{"compound": "gaseous MgCp(tBu)", "system": "name: (tert-butyl)(cyclopentadienyl)magnesium", "method": "binary-encounter-Bethe (BEB) theory on Hartree-Fock orbitals with an ωB97M-V threshold", "remark": "not checked against measurements", "50 eV total electron ionisation (EI) cross-section [Å²]": 23.6, "70 eV total electron ionisation (EI) cross-section [Å²]": 24.7, "100 eV total electron ionisation (EI) cross-section [Å²]": 23.7, "200 eV total electron ionisation (EI) cross-section [Å²]": 18.5, "500 eV total electron ionisation (EI) cross-section [Å²]": 10.7, "1000 eV total electron ionisation (EI) cross-section [Å²]": 6.44}
{"compound": "gaseous HfMe3", "system": "name: trimethylhafnium", "method": "binary-encounter-Bethe (BEB) theory on G0W0 levels//ωB97X-D3(BJ)", "remark": "not checked against measurements", "50 eV total electron ionisation (EI) cross-section [Å²]": 15.8, "70 eV total electron ionisation (EI) cross-section [Å²]": 16.1, "100 eV total electron ionisation (EI) cross-section [Å²]": 15.3, "200 eV total electron ionisation (EI) cross-section [Å²]": 11.7, "500 eV total electron ionisation (EI) cross-section [Å²]": 6.70, "1000 eV total electron ionisation (EI) cross-section [Å²]": 4.02}
{"compound": "gaseous B(NH3)", "system": "name: ammineboron", "method": "binary-encounter-Bethe (BEB) theory on G0W0 levels//ωB97X-D3(BJ)", "remark": "not checked against measurements", "50 eV total electron ionisation (EI) cross-section [Å²]": 6.60, "70 eV total electron ionisation (EI) cross-section [Å²]": 6.58, "100 eV total electron ionisation (EI) cross-section [Å²]": 6.12, "200 eV total electron ionisation (EI) cross-section [Å²]": 4.60, "500 eV total electron ionisation (EI) cross-section [Å²]": 2.61, "1000 eV total electron ionisation (EI) cross-section [Å²]": 1.56}
{"compound": "gaseous RuCl(CO)4", "system": "name: tetracarbonylchlororuthenium", "method": "binary-encounter-Bethe (BEB) theory on G0W0 levels//ωB97X-D3(BJ)", "remark": "not checked against measurements", "50 eV total electron ionisation (EI) cross-section [Å²]": 18.9, "70 eV total electron ionisation (EI) cross-section [Å²]": 20.6, "100 eV total electron ionisation (EI) cross-section [Å²]": 20.6, "200 eV total electron ionisation (EI) cross-section [Å²]": 17.2, "500 eV total electron ionisation (EI) cross-section [Å²]": 10.5, "1000 eV total electron ionisation (EI) cross-section [Å²]": 6.47}
{"compound": "gaseous Ru(vtms)(CO)4", "system": "name: tetracarbonyl(vinyltrimethylsilane)ruthenium", "method": "binary-encounter-Bethe (BEB) theory on Hartree-Fock orbitals with an ωB97M-V threshold", "remark": "not checked against measurements", "50 eV total electron ionisation (EI) cross-section [Å²]": 28.1, "70 eV total electron ionisation (EI) cross-section [Å²]": 30.6, "100 eV total electron ionisation (EI) cross-section [Å²]": 30.5, "200 eV total electron ionisation (EI) cross-section [Å²]": 25.1, "500 eV total electron ionisation (EI) cross-section [Å²]": 15.1, "1000 eV total electron ionisation (EI) cross-section [Å²]": 9.28}
{"compound": "gaseous Rh(MeCp)", "system": "name: (methylcyclopentadienyl)rhodium", "method": "binary-encounter-Bethe (BEB) theory on G0W0 levels//ωB97X-D3(BJ)", "remark": "not checked against measurements", "50 eV total electron ionisation (EI) cross-section [Å²]": 23.2, "70 eV total electron ionisation (EI) cross-section [Å²]": 24.1, "100 eV total electron ionisation (EI) cross-section [Å²]": 23.2, "200 eV total electron ionisation (EI) cross-section [Å²]": 18.3, "500 eV total electron ionisation (EI) cross-section [Å²]": 10.7, "1000 eV total electron ionisation (EI) cross-section [Å²]": 6.51}
{"compound": "gaseous Al(NMe3)", "system": "name: (trimethylamine)aluminium", "method": "binary-encounter-Bethe (BEB) theory on G0W0 levels//ωB97X-D3(BJ)", "remark": "not checked against measurements", "50 eV total electron ionisation (EI) cross-section [Å²]": 16.5, "70 eV total electron ionisation (EI) cross-section [Å²]": 16.4, "100 eV total electron ionisation (EI) cross-section [Å²]": 15.3, "200 eV total electron ionisation (EI) cross-section [Å²]": 11.5, "500 eV total electron ionisation (EI) cross-section [Å²]": 6.52, "1000 eV total electron ionisation (EI) cross-section [Å²]": 3.90}
{"compound": "gaseous Bi(SH)2", "system": "name: bis(sulfanyl)bismuth", "method": "binary-encounter-Bethe (BEB) theory on G0W0 levels//ωB97X-D3(BJ)", "remark": "not checked against measurements", "50 eV total electron ionisation (EI) cross-section [Å²]": 14.3, "70 eV total electron ionisation (EI) cross-section [Å²]": 14.0, "100 eV total electron ionisation (EI) cross-section [Å²]": 12.8, "200 eV total electron ionisation (EI) cross-section [Å²]": 9.22, "500 eV total electron ionisation (EI) cross-section [Å²]": 5.03, "1000 eV total electron ionisation (EI) cross-section [Å²]": 2.96}